Computed values

InGaZnO₄ (amorphous, low density, 4.75 g/cm³), In atom (bonded to 4 O; to 5 O without the defect; 3.41 Å from the defect) at an O vacancy holding two H (charge +2; as one H on metal and a hydroxyl; the missing O was bonded to 2 In, 1 Ga and 1 Zn; nearest metals Zn at 2.0 Å, Ga at 2.1 Å, In at 2.6 Å, In at 2.7 Å and Ga at 3.3 Å)
functional: r2SCAN meta-GGA
remark: such values missed their lab check, which had only other elements; a learned potential made the glass
quadrupole coupling C_Q of ¹¹⁵In: -237 MHz
field-gradient asymmetry η: 0.48